Q: What does r²SCAN give for Ga3InP2Sb2 (Cc)?
A: The energy relative to the Cmm2 ordering is 6.553 meV/atom.